Computed values

* the gas-phase abstraction CoH(PF3)4 + Cl → Co(PF3)4 + HCl: transition-state theory with Eckart tunneling on PBE0-D3(BJ)//ωB97X-D3(BJ) (ωB97X-V for some structures) (remark: not checked against measurements; in ωB97M-V at 300 °C it's limited by collisions, so only an upper bound; overstated, as the saddle lies below the reactants) log10 of the high-pressure-limit rate constant (cm³ molecule⁻¹ s⁻¹) at 100 °C -9.4, log10 of the high-pressure-limit rate constant (cm³ molecule⁻¹ s⁻¹) at 200 °C -9.4, log10 of the high-pressure-limit rate constant (cm³ molecule⁻¹ s⁻¹) at 300 °C -9.3, log10 of the high-pressure-limit rate constant (cm³ molecule⁻¹ s⁻¹) at 400 °C -9.3
* amorphous indium gallium oxide with an atomic In:Ga ratio of 1:2, O atom (bonded to 1 In and 2 Ga; 2.53 Å from the defect) at an O vacancy (charge +2; the missing O was bonded to 1 In and 2 Ga; nearest metals Ga at 2.0 Å, Ga at 2.3 Å, In at 2.5 Å, Ga at 2.9 Å and Ga at 3.1 Å): LAK on r2SCAN geometries (remark: such values missed their lab check; a learned potential made the glass) C_Q(¹⁷O) 4.08 MHz
* borosilicate glass with an atomic ratio B:Si = 4:15 (modeled as Si<sub>30</sub>B<sub>8</sub>O<sub>72</sub>), reaction Si-O + HCl → Si-Cl + H-O of one molecule with one Si-O bond, at one 1.62 Å bond in a linkage with Si–O–B angle 136°, chosen for a low saddle-point energy, nearest neighbours 4 O for the attacked Si and 1 B plus 1 Si for the leaving O: PBE0-D3(BJ) on r2SCAN+rVV10 geometries (remark: the glass is a bond-switching model) calculated E<sub>LUMO</sub> − E<sub>HOMO</sub> at Γ for the starting cell without the molecule 8.24 eV, calculated Γ-point band gap of the supercell in the pre-reaction complex 7.97 eV, calculated Γ-point band gap of the cell at the transition state 7.71 eV, calculated Γ-point band gap of the product supercell 8.26 eV
* H2O impurity (one molecule, intact or as two OH) in amorphous 1:1:4 In-Ga-Zn oxide, E<sub>F</sub> at the CBM, relative to gas-phase H2O: HISS (remark: a learned potential made the glass; not checked against measurements, and a related check on crystals missed; without dispersion) site-to-site standard deviation of the formation energy at void-adjacent sites for the undissociated molecule, q = 0 0.50 eV
* the reaction Si2H6* → SiH3SiH2* + H* on Si-terminated tetragonal MoSi2(112) precovered with 5.6 I per nm², 1.24 nm² cell: r2SCAN+rVV10//rev-vdW-DF2 (remark: not checked against measurements; the surface itself rearranges; the layer rearranges into a higher form than its reference, and a lower one may exist; the search may have missed a lower arrangement of the layer) reaction energy for separately adsorbed reactants and products -0.31 eV
* β-Ga<sub>2</sub>O<sub>3</sub> (010) surface without adsorbates, Cl atom (in AlCl2; bonded to Al) of reacted AlCl3 (split into AlCl2 (on Ga and O) and Cl (on Ga)), adsorption density 0.73 nm⁻²: HSE06 ΔSCF on r2SCAN+rVV10 geometries (remark: not checked against measurements; the surface is metastable, as it has a lower form; other products may be lower) chemical shift ΔE<sub>b</sub> of the chlorine 2p3/2 binding energy relative to chlorine bonded to aluminum in AlCl<sub>3</sub> vapour -1.45 eV
* gaseous InO2, name: indium dioxide: G0W0@ωB97X-D3(BJ)//ωB97X-D3(BJ) (remark: not checked against measurements) IE of occupied level 7, numbered from the top with degenerate levels merged 15.1 eV, IE of occupied level 8, numbered from the top with degenerate levels merged 23.8 eV, IE of occupied level 9, numbered from the top with degenerate levels merged 26.3 eV, IE of occupied level 10, numbered from the top with degenerate levels merged 27.7 eV, IE of occupied level 11, numbered from the top with degenerate levels merged 29.4 eV, IE of occupied level 12, numbered from the top with degenerate levels merged 31.3 eV
* amorphous indium gallium oxide with an atomic In:Ga ratio of 1:1, O atom (bonded to 3 In at 2.04 to 2.14 Å), defect-free quenched configuration #5: LAK on r2SCAN geometries (remark: such values missed their lab check; a learned potential made the glass) C_Q(¹⁷O) 6.09 MHz
* gaseous MoO2Me, name: methyldioxomolybdenum: G0W0@ωB97X-D3(BJ)//ωB97X-D3(BJ) (remark: not checked against measurements) IE of occupied level 7, numbered from the top with degenerate levels merged 13.4 eV, IE of occupied level 8, numbered from the top with degenerate levels merged 13.9 eV, IE of occupied level 9, numbered from the top with degenerate levels merged 14.4 eV, IE of occupied level 10, numbered from the top with degenerate levels merged 14.8 eV, IE of occupied level 11, numbered from the top with degenerate levels merged 15.0 eV, IE of occupied level 12, numbered from the top with degenerate levels merged 22.6 eV
* 4H-SiC (P63mc), B on C's site next to Si on C's site, 4H polytype, charge 0, spin 1/2, on the quasi-cubic site of C and the quasi-cubic site of C, about C1 symmetry, nucleus: Si with 3 C at 1.87 to 1.88 Å and 1 Si at 2.20 Å, 4.91 Å from the atom with the most spin: PBEsol on HSE06 geometries (remark: the isotropic part lacks core polarization) isotropic part of the ²⁹Si hyperfine tensor -28.6 MHz, anisotropic ²⁹Si hyperfine constant b (A∥ = a + 2b) -8.32 MHz
* an antiparallel bilayer of GaSe-type AlS on GaS midway between AbbA BaaB and AbbA CbbC stacking, sites lettered from the bottom, anions in capitals, strained to a common lattice: HSE06-D3(BJ) on r2SCAN+rVV10 geometries (remark: not checked against measurements; sensitive to the layer spacing, which this method didn't relax) ΔE relative to AbbA BaaB stacking 16.55 meV per unit cell
* TaBr<sub>5</sub> on CH<sub>3</sub>CH(CH<sub>2</sub>)CH<sub>3</sub>-covered, Al-terminated Al<sub>3</sub>Ta(110) (CH<sub>3</sub>CH(CH<sub>2</sub>)CH<sub>3</sub> coverage 3.6 nm⁻²), in-plane cell area 1.4 nm²: optB88-vdW//rev-vdW-DF2 (remark: a rough estimate, and no saddle; the path's top lies elsewhere) energy barrier for the molecule to penetrate the adlayer, relative to the gas phase 0.83 eV
* ClF<sub>3</sub> on clean GaAs(110), coverage 0.74 per nm², reacted: split into Cl (on As), F (on As) and 2 × F (on Ga), 3 Cl-F bonds opened: r2SCAN+rVV10 shortest bond length between an Cl atom of the adsorbate and an As atom of the surface 2.22 Å, shortest bond length between an F atom of the adsorbate and an Ga atom of the surface 1.79 Å, shortest bond length between an F atom of the adsorbate and an As atom of the surface 1.78 Å
* bare Ru(0001), band of the bend of CH bonded to two C and Co (mixed with the skeletal bend at CH bonded to two C and Co; the 6th highest in wavenumber of 6 such; 5 modes per cell) at the reacting site after the step CoCp(CO)2 → Co(C5H5)(CO)* + CO*, 1.0 nm² cell: r2SCAN+rVV10 (remark: not checked against measurements; the product may have lower forms) per-cell infrared absorption intensity for light polarized normal to the surface 34 km/mol
* hydroxylated bixbyite Y2O3(111), with 3.1 bridging OH per nm², O atom (in C2H3O2; bonded to C, and to 2 Y of the surface) of reacted acetic acid (split into C2H3O2 (on Y) and H (on O)), coverage 0.52 per nm²: r2SCAN+rVV10 (remark: other products may be lower) interatomic distance between bonded O and C atoms 1.27 Å, distance from O to the nearest surface Y atom 2.62 Å, O-Y bond length to surface (max) 2.64 Å, vertical distance above the highest heavy atom of the adsorbate-free surface 0.1 Å
* ZrSiO4 (I41/amd), F on O's site next to interstitial H, charge 0, atom: O with 1 Si at 1.65 Å and 2 Zr at 2.11 to 2.17 Å, 2.2 Å from the defect: HSE06 ΔSCF on r2SCAN geometries (remark: such values missed their lab check) O 1s core-level shift (CLS) referenced to the ideal bulk crystal -0.48 eV
* V monomer on bare MgO(100): transition-state theory on PBEsol with r2SCAN+rVV10's prefactor (remark: the same calculation in r2SCAN+rVV10 missed its lab check on barriers; assumes that the spin changes freely along the path; functionals disagree on its spin) Γ<sub>hop</sub> per path in the easiest direction at 25 °C 3000 s⁻¹, Γ<sub>hop</sub> per path in the easiest direction at 100 °C 170000 s⁻¹, Γ<sub>hop</sub> per path in the easiest direction at 250 °C 1.7e+07 s⁻¹, Γ<sub>hop</sub> per path in the easiest direction at 400 °C 2.2e+08 s⁻¹
* Si(111), with one H on each top Si atom, those unreacted Si-H bonds that were held in place (4 per cell) around the step Si-H* + Hf(NEtMe)4 → Si-Hf(NEtMe)3* + HNEtMe, 1.2 nm² cell: finite-field PBEsol (remark: not checked against measurements; the product may have lower forms; each bond is taken as a local mode) combined infrared band strength of their stretches following the step, for polarisation normal to the surface 52 km/mol
* Al(CH<sub>3</sub>)Cl* dissociation to Al(CH<sub>3</sub>)* + Cl* at the (111) surface of nickel: r2SCAN+rVV10//rev-vdW-DF2 (remark: the same calculation in rev-vdW-DF2 missed its lab check; the saddle is mainly another motion than the bond's breaking) forward barrier E<sub>a</sub>,fwd, referenced to the adsorbed reactant 0.05 eV
* reaction Rh(EtCp)(cod)* → Rh(cyclo[CCH2CH2CHCHCH2CH2CH])(EtCp)* + H* on Rh(211) precovered with 7.3 CO per nm², 1.78 nm² cell, cod: 1,5-cyclooctadiene: harmonic transition-state theory on optB88-vdW//rev-vdW-DF2 (remark: the same calculation in rev-vdW-DF2 missed its lab check on clean surfaces' barriers; may be too fast, as any rise to the separated fragments isn't counted) decadic logarithm of the forward rate coefficient in s⁻¹ at 200 °C 11.2, decadic logarithm of the forward rate coefficient in s⁻¹ at 300 °C 11.6, decadic logarithm of the forward rate coefficient in s⁻¹ at 400 °C 11.9, log10 of the reactive sticking probability at 300 °C, assuming no blocking by the layer 0.0
* V<sub>2</sub>AlC (vanadium aluminum carbide) (P6<sub>3</sub>/mmc), nitrogen trapped by the vanadium vacancy, N coordinated by 3 Al and 2 V: r2SCAN+rVV10 on rescaled r2SCAN geometries (remark: not checked against measurements) E<sub>b</sub> of interstitial N to the vacancy (no ZPE, E<sub>b</sub> > 0 for attraction) 0.12 eV, E<sub>b</sub>(N–vacancy) for interstitial N (positive = bound, incl. r²SCAN ZPE) 0.12 eV
* wurtzite ZnO with Be on 25% of the cation sites, (0001) film at +2% biaxial strain, one quasi-random Zn36Be12O48 cell, uniform polarization reversal through the layered hexagonal structure: r2SCAN+rVV10 V‡ per cation site 20.58 Å3, c/a at the transition state 1.520, calculated band gap (at the transition state) 2.16 eV
* clean (110) surface of RuAl, surface Ru atom (bonded to 6 Al and 4 Ru, and to 2 C of the adsorbate; 0.2 Å above the adsorbate-free surface's top heavy atom; one of 3 alike) beside intact adsorbed (benzene)(1,3-cyclohexadiene)ruthenium, adsorption density 1.00 nm⁻²: r2SCAN+rVV10 (remark: partly dissociated, with a bond stretched by over 18%; at best metastable, as a reacted form is lower) min. Ru-Al bond distance 2.50 Å, distance from Ru to its farthest bonded Al neighbor 2.71 Å, min. Ru-Ru bond distance 2.94 Å, largest bond length d(Ru–Ru) 3.09 Å, minimum Ru–C bond distance to the adsorbed species 2.19 Å, largest Ru(surface)–C(adsorbate) bond distance 2.32 Å
* hydroxylated m-HfO<sub>2</sub>(-111) surface with terminal OH, bridging OH and H<sub>2</sub>O coverages of 2.3, 2.3 and 2.3 nm⁻², surface O atom (bonded to 3 Hf, and to Sn of the adsorbate; 1.6 Å below the adsorbate-free surface's top heavy atom) beside the adsorbed product of the step O-H* + Sn(NMe2)4 → O-Sn(NMe2)3* + HNMe2, adsorption density 0.76 nm⁻²: PBEsol ΔSCF on r2SCAN+rVV10 geometries (remark: its lab check passed, but had no case like this; the product may have lower forms) O 1s BE (vs. E<sub>vac</sub> of the adsorbate-free surface, one-point calibration to experiment) 534.73 eV, XPS chemical shift of O 1s from the substrate component -0.15 eV